Calculated properties

Ta2CSi (space group P6_3/mmc), neutral native Ta interstitial (Ta_i), 32-atom supercell, referenced to the pure elements / GGA-PBEsol / defect formation energy: 2.64 eV
In4Al3P3As4 (space group P1), neutral As-on-In antisite (site 2 of 4), 42-atom cell, from the pure elements / HSE (remark: doubtful: it includes the strain energy of another functional's geometry) / defect formation energy: 1.94 eV
RaAlO6I (space group P312), neutral native Al interstitial (Al_i), 27-atom supercell, referenced to the pure elements / SCAN (remark: doubtful: it includes the strain energy of another functional's geometry) / defect formation energy: 2.18 eV
In2Ga2BAs5 (space group Cm), neutral native In interstitial (In_i), 50-atom supercell, referenced to the pure elements / r²SCAN / defect formation energy: 1.90 eV
InGa6AlN8 (space group P3m1), neutral native N interstitial (N_i), 48-atom supercell, referenced to the pure elements / MACE-MPA-0 (machine-learned potential) / defect formation energy: 3.23 eV
Ca2Pt3AlGe4 (space group P-4m2), neutral vacancy on the Pt sublattice (VPt) (4-fold site), 30-atom supercell, referenced to the pure elements / r²SCAN / defect formation energy: 1.96 eV
Tl2CuNiF6 (space group P4/mmm), neutral vacancy on the Tl sublattice (VTl), 30-atom supercell, referenced to the pure elements / GGA-PBEsol (remark: not the ground state; doubtful) / defect formation energy: 2.26 eV
Sc2Ti2BiSb (space group I4mm), neutral vacancy on the Sb sublattice (VSb), 30-atom supercell, referenced to the pure elements / MS-B86bl (remark: doubtful: it includes the strain energy of another functional's geometry) / defect formation energy: 4.16 eV